Compound  Symmetry  Method  Result
PtAg$_8$  I4/mmm  HSE06  V/N 17.3 A^3/atom
Ga8P3As4Sb  Pm  HSE06  computed widest DOS gap near the Fermi level E$_F$ 1.146 eV; computed E$_{gap}$ (HOMO-LUMO) 1.146 eV